According to DFT-r2SCAN, Ca_Li in LiNbO2 (P6_3/mmc) (1 in 8) has a length of lattice vector a of 2.919 angstrom, a lattice constant c of 10.70 angstrom, an average distance from the impurity site to the 6 nearest atoms of 2.227 angstrom and a ΔV_atom/V_atom of 3.949 %.

At the DFT-PBEsol level, the (11-20) face of CsScS2 (R3m) (9.6 Å film) shows a computed smallest valence-to-conduction band gap at the same k-point of 1.714 eV.

According to HSE12s, neutral Va_Te in a sheet of ZrTe (36-atom cell) (remark: doubtful) has a computed HOMO-LUMO energy gap ΔE_HL of 0.056 eV and a cell spin magnetic moment of 2 Bohr magnetons.

At the HSEsol level, the (11-20) face of CaZn (R-3m) (6.5 Å film) shows a N(E) within ~0.2 eV of E_F of 0.671 states/eV per atom.

At the DFT-PBEsol level, the (001) surface of CaZnAs (C2/m) (12.7 Å film) shows a γ_surf of 0.5 J m⁻².

According to HSE06+D3(BJ), Nb2TiSe6 (C2/m) has a computed E_gap of 0.0 eV.

At the DFT-HSE06 level, Ti2TaSb (P4_2/mmc) shows a N(E) within ~0.4 eV of E_F of 1.030 states/eV per atom.

According to DFT (LDA), Cu4Si2Te3Se3 (P1) (remark: doubtful: it includes the strain energy of another functional's geometry) has an E_form of 0.0 eV atom⁻¹.

At the r2SCAN+SOC level, La2Ir4AlSn3 (P-4m2) shows a N(E) within ~0.4 eV of E_F of 0.570 states/eV per atom.

According to r2SCAN+SOC, Cd_Al (next to 8 Al, 2 Nb, 1 Ta and 1 W) in TaNbWAl9 (Fmm2) (1 in 27) has a N(E) within ~0.4 eV of E_F of 0.247 states/eV per atom.

According to PBEsol+DMFT, NiAuSnSb (P3m1) has a largest screened d-shell local moment in the paramagnetic phase of 0.034 Bohr magnetons, a max. d-shell μ_inst of 0.949 Bohr magnetons and a mass enhancement factor of 1.104.

At the DFT-r2SCAN level, I substituting for Se in Cd3SeTe2 (Cc) (1 in 6) (remark: doubtful) shows an energy of substitution of 1.3 eV.

According to DFT-PBEsol, the (001) surface of MnSi2 (I4/mmm) (3.7 Å film) has a mean NN distance of 2.473 angstrom, a film thickness measured between the outermost atomic centers of 2.461 angstrom and a minimum distance between any two atoms of 2.460 angstrom.

According to DFT-PBEsol, the (110) face of CoCu3Al4 (P4/mmm) (4.1 Å film) has a work function of 4.7 eV.

At the DFT-HSE06 level, neutral Mg_Sn in Mg3Ir2RhSn3 (P-62m) (27-atom cell) shows a N(E) within ~0.4 eV of E_F of 0.350 states/eV per atom.

According to DFT-HSE06, Sn_Nb in TiNbCo6 (P-6m2) (1 in 6) has a N(E) within ~0.4 eV of E_F of 0.593 states/eV per atom.